At the G0W0@r²SCAN (with r²SCAN's spin-orbit coupling added) level, Cs4 Se1 Te3 (#65) shows a calculated min. direct gap (G0W0, incl. SOC) of 2.13 eV and a calculated G0W0+SOC direct–fundamental gap difference of 0.27 eV.
At the G0W0@r²SCAN (with r²SCAN's spin-orbit coupling added) level, orthorhombic antiperovskite Ba3GeO shows a calculated min. direct gap (G0W0, incl. SOC) of 0.69 eV and a calculated G0W0+SOC direct–fundamental gap difference of 0.00 eV.
According to G0W0@r²SCAN (with r²SCAN's spin-orbit coupling added), BeZnGaAlSbAsTe2 (R3m) has a calculated min. direct gap (G0W0, incl. SOC) of 1.41 eV and a calculated G0W0+SOC direct–fundamental gap difference of 0.00 eV.
At the G0W0@r²SCAN (with r²SCAN's spin-orbit coupling added) level, LiAl5Te4 (I-4) shows a calculated min. direct gap (G0W0, incl. SOC) of 2.24 eV and a calculated G0W0+SOC direct–fundamental gap difference of 0.12 eV.
At the G0W0@r²SCAN (with r²SCAN's spin-orbit coupling added) level, Br2 S2 Ta1 (#12) shows a calculated min. direct gap (G0W0, incl. SOC) of 2.98 eV and a calculated G0W0+SOC direct–fundamental gap difference of 0.00 eV.
According to G0W0@r²SCAN (with r²SCAN's spin-orbit coupling added), CdS (Cmmm) has a calculated min. direct gap (G0W0, incl. SOC) of 1.64 eV and a calculated G0W0+SOC direct–fundamental gap difference of 0.52 eV.
At the G0W0@r²SCAN (with r²SCAN's spin-orbit coupling added) level, Hf1 O12 Sn4 Zr3 (#7) shows a calculated min. direct gap (G0W0, incl. SOC) of 2.57 eV and a calculated G0W0+SOC direct–fundamental gap difference of 0.00 eV.
At the G0W0@r²SCAN (with r²SCAN's spin-orbit coupling added) level, ZnTiN2 (Pna21) shows a calculated min. direct gap (G0W0, incl. SOC) of 4.03 eV and a calculated G0W0+SOC direct–fundamental gap difference of 0.42 eV.